r²SCAN predicts that Ba2GaO3Br [P4/nmm] (at 9 GPa) has a volume per atom of 17 Å³/atom.
HSE06+D3 predicts that BiAs5Se6Te3 [P3m1] (on the lattice of BiSb5Se6Te3) has a mean nearest-neighbour (NN) spacing of 2.776 Å and a ⟨d⟩ from the As site to its 6 NNs of 2.846 Å.
PBEsol predicts that rhombohedral K₃Ag₃SbAs [R3m] (at 6 GPa) has a median energy of optical transitions of 2.421 eV.
LDA gives hexagonal W₂Fe₃Si [P6₃/mmc] (spins parallel) a largest on-site spin moment of 1.195 μ_B.